Computed values

crystal & space group & case & functional & remark & WF [eV] \\
\hline
PtV$_{2}$Te$_{6}$ & - & neutral Pt$_{V}$ in a sheet, 27-atom supercell & MS-B86bl & doubtful & 4.72 \\
Sc$_{2}$Fe$_{3}$Si(10$\bar{1}$0) surface & P6$_{3}$/mmc, hexagonal & 12.7 Å slab & DFT-r2SCAN & doubtful & 3.62 \\
V2RhC & P63/mmc & (11-20) surface, 4.2 Å film & DFT (LDA) & - & 4.21 \\
Y$_{2}$Al(001) surface & Pnma, orthorhombic & 9.4 Å slab & optB88-vdW & - & 3.02 \\
TiWB$_{2}$(010) surface & Pmc2$_{1}$, orthorhombic & 9.0 Å slab & DFT-HSE06 & - & 4.43 \\
Fe$_{3}$Pt(0001) surface & P6$_{3}$/mmc, hexagonal & 6.4 Å slab & DFT-PBEsol & - & 5.01 \\
RhNiCuZn(110) surface & F$\bar{4}$3m, cubic & 10.2 Å slab & DFT-PBEsol & doubtful: the cells may be in different spin or electronic states, so their differences needn't come from the stated change & 5.01 \\
Co3Al2B2 & Cmmm & (100) surface, 7.3 Å film & BEEF-vdW & doubtful: the cell's symmetry or starting geometry may have kept it from a lower structure & 4.97 \\
MnIr$_{4}$(001) surface & I4/m, tetragonal & 3.8 Å slab & DFT-r2SCAN & not the ground state & 5.12 \\
TaNb2Mo3 & Cmmm & (010) surface, 4.6 Å film & DFT-PBEsol & - & 4.64 \\
Mg3Y2Au4 & - & (10-10) film, about 8 Å thick (on the ordered crystal's own axes), with Cu for the outermost Au & DFT-r2SCAN & - & 3.35 \\
PdNiIn$_{3}$(10$\bar{1}$0) surface & P$\bar{3}$m1, trigonal & 11.5 Å slab & r²SCAN+rVV10 & - & 4.52 \\
IrRhNi$_{2}$Al$_{4}$(11$\bar{2}$0) surface & R$\bar{3}$m, rhombohedral & 8.3 Å slab & DFT-HSE06 & - & 4.95 \\
Ru$_{2}$AlP(100) surface & Cmcm, orthorhombic & 6.1 Å slab & r²SCAN+rVV10 & - & 4.55 \\
Hf2TiSi2 & P4/mbm & (101) surface, 11.3 Å film & DFT-HSE06 & - & 3.75 \\
Mg$_{4}$Ga$_{2}$N(110) surface & I4$_{1}$/amd, tetragonal & 4.5 Å slab & HSE12 & doubtful & 3.79 \\